Computed values

| compound | system | method | remark | result |
|---|---|---|---|---|
| amorphous Si3N4 with 4.3 NH2 and 4.3 NH per 100 Å² of surface | reaction NH2* + BuCCH → C6H9* + NH3 (BuCCH = 1-hexyne), supercell area of 1.16 nm² | r²SCAN+rVV10 | its edge-sharing tetrahedra may be unusually reactive; one patch of a glass that a learned potential made; the slab has a lower form | r(Si–C) for the bond formed, product structure 1.82 Å |
| stepped 4H-SiC(000-1) surface with bilayer steps, H-terminated except at the reaction site | reaction SiHCl3(g) → SiHCl2* + Cl* (dissociative adsorption; SiHCl2 goes to the C atom and Cl to the Si atom) at an atom of a step's edge and the lower terrace's nearest (bare Si and bare C), surface supercell of 2.62 nm² | r²SCAN+rVV10 | - | d_Si-C (new bond, final state) 1.94 Å; d_Cl-Si (new bond, final state) 2.12 Å |